crystal, symmetry, case, method, result
monoclinic ordered In0.125Al0.875N, "Cm, No. 8", "point defect Mn_Al, an ordered alloy, on the 4b site with 4 N neighbours at a mean 1.90 Å", DD-RSH-CAM, "nearest-neighbour Mn–N distance, charge state +2 1.87 Å; off-center displacement of Mn (charge state +2) 0.03 Å; nearest-neighbour Mn–N distance, charge state +1 1.90 Å; off-center displacement of Mn (charge state +1) 0.05 Å; nearest-neighbour Mn–N distance, charge state 0 1.92 Å; off-center displacement of Mn (charge state 0) 0.02 Å"
hexagonal boron nitride, -, point defect Mn_i, r²SCAN+rVV10, "nearest-neighbour Mn–N distance, charge state +2 2.31 Å; nearest-neighbour Mn–N distance, charge state +1 2.31 Å; nearest-neighbour Mn–B distance, charge state 0 2.27 Å; nearest-neighbour Mn–N distance, charge state -1 2.00 Å"